Simulation summary

Q: What does r2SCAN give for La₃Ag₂N (Cmmm, no. 65)?
A: The states at the Fermi level is 0.61 per eV per atom.

Task: estimate the r2SCAN result for Sc₆As₂TeSe₃ (C2/m, no. 12).
Answer: states at the Fermi level 0.42 per eV per atom